DFT results

| crystal | method | remark | result |
|---|---|---|---|
| amorphous SiO2/largely crystalline HfO2 with an oxide layer of 50% Ca and 50% Mg | DFT (r2SCAN) | a learned potential made the glass | threshold-voltage change (ΔVTH) -0.598 V; increase in total thickness (Δd) 1.761 angstrom; formation energy per cation from the crystalline oxide -0.307 eV |
| amorphous CaZrO3 on GaN | r²SCAN with hybrid band edges | a learned potential made the glass; this method failed a lab check: barrier for electrons | conduction-edge offset (insulator minus the semiconductor) 1.665 eV |
| P3121 GeO2(10-10) on P42/mnm ZnF2(101) | r²SCAN+rVV10 with HSE06 band edges | - | VBO (film relative to the substrate) 0.04 eV; CBO (film relative to the substrate) -0.68 eV |
| bilayer of CrCuP2Se6 | r²SCAN+rVV10 | - | normal interface stiffness (Knn) 49.6 GPa/nm; shear stiffness 11.1 GPa/nm; interlayer distance between facing atomic planes 3.397 angstrom |
| tetragonal ZrO2(001)/cubic Li3NbO4(100) | r²SCAN+rVV10 with HSE06 band edges | - | VBO (film relative to the substrate) 0.73 eV; CBO (film relative to the substrate) 0.94 eV |
| Pd2Si on an AlSb(001) substrate | r²SCAN with HSE06 band edges | this method failed a lab check: a barrier's change between two contacts on one III–V crystal; this method failed a lab check: a barrier's change between two nitrides or other such compounds on Si or Ge | Ec − EF at the interface 0.91 eV; EF − Ev at the interface 0.66 eV |
| amorphous SiO2/largely crystalline HfO2 with an oxide layer whose cations are 50% Ba and 50% P | r²SCAN with HSE06's opening | a learned potential made the glass | computed electronic band gap of the slab model 4.794 eV |
| zinc blende-structured SiC(110)/Cu(111) interface | r²SCAN+rVV10 | - | interfacial distance 1.86 angstrom |